First-principles data

TiSi2(001) (Strukturbericht C54, clean surface), O atom (bonded to C, and to Ti of the surface) of intact adsorbed Mo(CO)6, coverage 0.64 per nm²
functional: PBEsol ΔSCF on r2SCAN+rVV10 geometries
remark: its lab check passed, but had no case like this; the thin slab distorts; the surface is metastable, as it has a lower form; at best metastable, as a reacted form is lower
O 1s BE (vs. E_F, one-point calibration to experiment): 532.43 eV